Simulation summary

Formula & Symmetry & Case & Functional & Remark & Result \\
\hline
AgIn0.5Rh0.5O2 & R-3m & random alloy & r2SCAN meta-GGA & - & energy of mixing 6.5 meV/atom; regular-solution interaction parameter 0.104 eV per shared site; ρ 7.54 g/cm3; (V − V$_{Vegard}$)/V$_{Vegard}$ -0.2 % \\
Ni(VO)2(PO4)2·4H2O & I4/m & neutral Ni vacancy, Ni-rich & r²SCAN+U & - & variation of the total magnetic moment -4 Bohr magnetons \\
palladium disulfide & C2/m, no. 12 & - & HSE06 hybrid DFT & - & theoretical bandgap in the monolayer limit 1.93 eV \\
In$_{6.25}$Ga$_{0.75}$Te$_{10}$ & R32, no. 155 & substitutionally disordered alloy & HSE06 hybrid DFT & - & energy gap to the conduction band edge at the zone-boundary point k = (0.5, 0, 0.5) 1.82 eV; band gap from the valence band maximum to the conduction band edge near k = (0, 0.6, 0.48) 1.83 eV \\
Th$_3$Au$_3$Pb$_4$ & I$\bar{4}$3d, no. 220 & - & r2SCAN meta-GGA & - & density of states at the Fermi level with spin-orbit coupling 0.53 per eV per atom \\
Nb$_3$AlC & Cmcm, no. 63 & (010) face, outermost layer Al, subsurface 2 Nb & r2SCAN meta-GGA & - & E$_{vac}$ − E$_F$ 4.4 eV \\
Ba5V3O12F & P63/m & O vacancy, site 12i at 0.09 0.35 0.58 & DD-RSH-CAM & further charges may be stable & E(+2/+1) - E$_{VBM}$ 3.44 eV; E$_{CBM}$ - E(+2/+1) 4.48 eV; E(+1/0) - E$_{VBM}$ 4.75 eV; donor ionization energy (+1/0) 3.17 eV \\
La3Ni2O7 & Cmcm & (201) surface, ending in Ni over La and 2 O & r2SCAN meta-GGA & - & E$_{surf}$ 1.3 J m-2 \\
Zn(BF4)2 & C2/c & (100) surface, ending in F over F and BF, from the bulk band edges & HSE06 hybrid DFT & - & ionization energy 11.7 eV \\
HgCd2S3 & Cmc21 & Li on Hg's site & DD-RSH-CAM & - & E(+1/−1) - E$_{VBM}$ 0.54 eV; E$_{CBM}$ - E(+1/−1) 1.52 eV \\
Cd$_2$SnGeP$_4$ & I$\bar{4}$, no. 82 & tin-on-germanium antisite defect, growth conditions most conducive to defect formation & r²SCAN with HSE06 band edges & - & formation energy at the VBM for charge state +2 0.94 eV; formation energy at the VBM for charge state 0 0.07 eV \\
Sc0.875Y0.125AlO3 & Pnma & random alloy & r2SCAN meta-GGA & - & energy of mixing 8.1 meV/atom; regular-solution interaction parameter 0.370 eV per shared site; ρ 4.43 g/cm3; (V − V$_{Vegard}$)/V$_{Vegard}$ 0.2 % \\
β-strontium cyanamide & - & strontium vacancy defect & HSE06 hybrid DFT & further charges may be stable & E(0/−2) - E$_{VBM}$ 1.35 eV; E$_{CBM}$ - E(0/−2) 3.03 eV \\
orthorhombic Cu$_3$AsS$_4$ & - & neodymium-for-copper substitution, lattice site 2a (0 0.16 0), growth environment most favourable for its incorporation & r²SCAN with HSE06 band edges & further charges may be stable & formation energy (E$_F$ = E$_g$/2) 2.87 eV \\
zinc-blende silicon carbide & - & (110) face, outermost layer SiC, subsurface SiC & r2SCAN meta-GGA & - & Si surface-atom displacement along the outward normal, referenced to the slab center -0.24 angstrom; C surface-atom displacement along the outward normal, referenced to the slab center -0.01 angstrom \\
NaCl-type sodium hydride & - & (110) face, outermost layer NaH, subsurface NaH, from the bulk band edges & HSE06 hybrid DFT & - & ionization energy 5.1 eV \\